Calculated properties

Ga1 Se1 Zr3 in Cmcm by GGA-PBEsol => volume 20.5 Å³ per atom
Ta1 Ti1 W1 in P3m1, (11$\bar{2}$0)-oriented surface, film 4.5 angstroms in thickness by GGA-PBEsol => surface energy γ 2.64 J/m2
Cl1 H2 Y1 in P6/mmm, (11$\bar{2}$0)-oriented surface, film 3.8 angstroms in thickness by DFT-LDA => calculated band-gap energy 2.35 eV
gallium sesquiselenide in C2/m, isolated sheet, 1L nanosheet by HSE06+D3(BJ) => calculated lowest direct bandgap 2.146 eV, hole effective mass m$_{h}$* harmonically averaged over directions 0.368 mₑ [measured: bulk Ga2Se3 (α, sphalerite, F-43m): smallest direct gap = 2.1 eV]